First-principles data

a freestanding anatase (I41/amd) TiO2 (112) slab with 6 cation layers (with 1 × (O replaced by NH) on each face per 29 Å² cell) was studied in r2SCAN on r2SCAN+rVV10 geometries (remark: not checked against measurements; these methods wrongly put other TiO2 phases below rutile), where its energy relative to the bulk rutile (P42/mnm) phase and free NH3 and H2O at 0 K equals 444.8 meV per cation and its bulk transformation energy from rutile (P42/mnm) to the polymorph from which the slab was cut equals -42.5 meV per cation.